Computed values

With HSE, we obtain for a zinc dopant on a silicon site (site 1 of 3) in orthorhombic barium disilicide (1 in 32) a substitutional energy of 1.2 eV.
Calculations on a platinum dopant on a gold site in LaAuCu4 (F-43m) (1 in 4) with WC (remark: doubtful: it includes the strain energy of another functional's geometry) yield a substitutional energy of -0.2 eV.
With r²SCAN, we obtain for a cobalt dopant on a zinc site in ZrZnInAl (Pmmm) (1 in 8) a substitutional energy of 0.4 eV.
With TM, we obtain for a hydrogen dopant on an oxygen site in rutile lead dioxide (1 in 16) a substitutional energy of 2.1 eV.
With r²SCAN, we obtain for a carbon dopant on an oxygen site (next to 4 Gd) in gadolinium stannate (Fd-3m) (1 in 28) a substitutional energy of 10.0 eV.
Calculations on Ge substituting for Ga in SrGaSi (P-6m2) (1 in 8) with HSE yield a substitutional energy of 0.5 eV.
Calculations on a bismuth dopant on an iron site in L10 NiFe (1 in 16) with r²SCAN yield a substitutional energy of 2.2 eV.
Calculations on a tantalum dopant on a calcium site (12-fold site) in Ca3Zn2Ga9 (C2/m) (1 in 6) with r²SCAN yield a substitutional energy of 3.3 eV.
With SevenNet-0 (machine-learned potential), we obtain for Br substituting for I in Rb3OI (Pm-3m) (1 in 7) a substitutional energy of -0.4 eV.
With GGA-PBEsol, we obtain for a potassium dopant on a strontium site in SrH2O2 (Pnma) (1 in 8) a substitutional energy of 5.1 eV.
With GGA-PBEsol, we obtain for La substituting for Sr in Sr2PdCu3Sn4 (C222) (1 in 6) a substitutional energy of -0.6 eV.
Calculations on a copper dopant on a manganese site in V3CrMn (C2/c) (1 in 6) with WC (remark: doubtful: it includes the strain energy of another functional's geometry) yield a substitutional energy of 1.4 eV.
With GGA-PBEsol, we obtain for a tantalum dopant on a calcium site in orthorhombic perovskite calcium zirconate (1 in 8) a substitutional energy of 5.6 eV.
With optB88-vdW, we obtain for a zinc dopant on a palladium site (4-fold site) in La2Pd3IrSn4 (C222) (1 in 9) (remark: doubtful: it includes the strain energy of another functional's geometry) a substitutional energy of 0.9 eV.
Calculations on a zinc dopant on a magnesium site (4-fold site) in Mg3Nb6O11 (P-3m1) (1 in 6) with GGA-PBEsol yield a substitutional energy of 2.5 eV.
Calculations on an indium dopant on a gallium site in Mg2Pt3Ga2 (R-3m) (1 in 14) with GGA-PBEsol yield a substitutional energy of 0.6 eV.
With MS-PBEl, we obtain for a silicon dopant on a gallium site in LaPt4CuGa2 (R-3m) (1 in 8) (remark: doubtful: it includes the strain energy of another functional's geometry) a substitutional energy of -0.1 eV.
Calculations on a bromine dopant on an oxygen site (3-fold site) in lead(II,IV) oxide (Pbam) (1 in 16) with r²SCAN+rVV10 (remark: doubtful: it includes the strain energy of another functional's geometry) yield a substitutional energy of 2.4 eV.
With SOGGA, we obtain for Fe substituting for Al in NiCuAl2 (Fm-3m) (1 in 16) a substitutional energy of 1.0 eV.
With GGA-PBEsol, we obtain for a manganese dopant on a scandium site in ScCu3Ga2 (P63/mmc) (1 in 6) a substitutional energy of 2.1 eV.
With PET-OMAD-S (machine-learned potential), we obtain for Ta substituting for Zr in Hf2ZrRhAu2Al3 (Amm2) (1 in 4) a substitutional energy of 1.3 eV.
Calculations on Fe substituting for Mn in MnAl12 (Im-3) (1 in 4) with r²SCAN yield a substitutional energy of 0.2 eV.
Calculations on a sodium dopant on a calcium site (6-fold site) in Ca3Cu2 (P4/mbm) (1 in 18) with r²SCAN yield a substitutional energy of 0.7 eV.
Calculations on a tin dopant on a germanium site in Li2ZnGeS4 (Pc) (1 in 4) with PET-OMat-S+D3(BJ) (machine-learned potential) yield a substitutional energy of 0.0 eV.
With optB88-vdW, we obtain for a germanium dopant on an aluminum site (next to 10 Al and 2 Ni) in nickel trialuminide (Pmmm) (1 in 24) (remark: doubtful: it includes the strain energy of another functional's geometry) a substitutional energy of 0.7 eV.
With HSE, we obtain for As substituting for Si in Mg2YSi2 (P2/m) (1 in 12) (remark: doubtful: it includes the strain energy of another functional's geometry) a substitutional energy of -0.7 eV.
With vdW-DF2, we obtain for a sulfur dopant on an oxygen site (next to 6 Ba) in Ba3NiO5 (I4/mcm) (1 in 20) (remark: doubtful: it includes the strain energy of another functional's geometry) a substitutional energy of 2.1 eV.
Calculations on a scandium dopant on a tin site in RhSn2 (I4/mcm) (1 in 16) with optPBE-vdW (remark: doubtful: it includes the strain energy of another functional's geometry) yield a substitutional energy of -1.4 eV.
With BEEF-vdW, we obtain for a magnesium dopant on a niobium site in rocksalt niobium monocarbide (1 in 16) (remark: doubtful) a substitutional energy of 2.0 eV.
With r²SCAN+SOC, we obtain for a hafnium dopant on a calcium site in Ca2Rh4NiB4 (Fmmm) (1 in 8) (remark: doubtful: it includes the strain energy of another functional's geometry) a substitutional energy of 0.8 eV.
With r²SCAN, we obtain for a tin dopant on a germanium site in MnGaGe (P4/nmm) (1 in 8) a substitutional energy of 0.3 eV.
Calculations on Ga substituting for B in cubic BAs (F-43m) (1 in 16) with GGA-PBEsol (remark: doubtful) yield a substitutional energy of 0.8 eV.